crystal & space group & system & method & remark & me* [mₑ] \\
\hline
ordered W₀.₇₅Mo₀.₂₅S₂ & No. 44 & - & r2SCAN & doubtful & 0.55 \\
K₁₀Au₂As₃P & No. 156 & - & revPBE & - & 0.26 \\
TlInGeCl₃I₃ & No. 160 & - & PBE & doubtful: the gap is so narrow that the bands may be inverted & 0.21 \\
CdInAlO₄ & No. 160 & - & PBE & - & 0.22 \\
ordered Sc₀.₅In₀.₅N & No. 166 & - & LDA & - & 0.66 \\
Tl₆Al₅GaS₃Se₉ & No. 157 & - & PBE+D3(BJ) & - & 0.10 \\
MoO₂Br₂ & No. 9 & - & rev-vdW-DF2 & doubtful & 0.99 \\
CdMnCl₄ & No. 12 & isolated sheet, 2 layers & LDA & doubtful & 1.01 \\
ScTaO₄ & No. 119 & - & PBE & doubtful & 0.50 \\
SnPtS₂Se₂ & No. 10 & isolated sheet, 3 layers & LDA & - & 1.12 \\
ordered GeSe₀.₅Te₀.₅ & No. 11 & isolated sheet, 2 layers & r2SCAN+rVV10 & doubtful: the cells may differ in a second way, such as a distortion that only some of them made, so their differences needn't come from the stated change & 0.30 \\
BaPbSO₅ & No. 8 & - & PBE & - & 0.81 \\
Mg₂Cd₂ZnHgTe₆ & No. 5 & - & r2SCAN & - & 0.12 \\
K₂As₂SnS₆ & No. 147 & - & r2SCAN & - & 0.57 \\
ordered In₀.₇₅Al₀.₂₅Se & No. 156 & - & PBE+D3(BJ) & - & 0.11 \\
CdCl₂ & No. 166 & isolated sheet, 5 layers & r2SCAN & - & 0.38 \\
ScCl₃ & No. 148 & isolated sheet, 3 layers & vdW-DF-C09 & - & 2.30 \\
Sn2ZrTiO6 & R3m & - & revPBE+U & - & 1.67 \\
Mg3ZnS2O2 & Cmmm & - & PBEsol+D3 & - & 0.35 \\
W₃MoS₄TeSe₃ & No. 6 & - & r2SCAN+D3(BJ) & doubtful & 0.57 \\
ordered In₀.₇₅Ga₀.₂₅Se & No. 6 & isolated sheet, 2 layers & PBE+D3(BJ) & - & 0.15 \\
4H-SnS₂ & No. 186 & - & PBEsol+D3 & - & 0.34 \\
ordered GeS₀.₅Se₀.₅ & No. 11 & isolated sheet, 1 layer & rev-vdW-DF2 & - & 0.28 \\
Al₂B₄P₅N & No. 8 & - & PBEsol+D3 & - & 0.38 \\
NiHfO₃ & No. 148 & - & PBEsol+U & doubtful & 1.94 \\
ordered Al₀.₂₅Ga₀.₇₅N & No. 8 & - & r2SCAN & - & 0.22 \\
Na₂TaNbO₆ & No. 146 & - & PBEsol & - & 0.61 \\
Hf₃S₅Se & No. 146 & - & PBE+D3(BJ) & - & 0.53 \\
SrCa3O4 & R-3m & - & PBEsol & - & 0.54 \\
TiSi3O8 & C222 & - & PW91 & - & 3.21 \\
InAl4P3As2 & Cm & - & PBE & doubtful & 0.35 \\
Ga2TeSe & P3m1 & - & PBE+D3 & - & 0.08 \\